Simulation summary

the V–Fe pair (neutral atoms, isolated) (lowest-energy spin-unrestricted solution found) was studied in scalar-relativistic r²SCAN, where its ⟨S²⟩ at 1.1 Å equals 0.76, its ⟨S²⟩ at 1.2 Å equals 0.76, its ⟨S²⟩ at 1.3 Å equals 0.77, its ⟨S²⟩ at 1.4 Å equals 0.90, its ⟨S²⟩ at 1.5 Å equals 0.98 and its ⟨S²⟩ at 1.6 Å equals 1.59.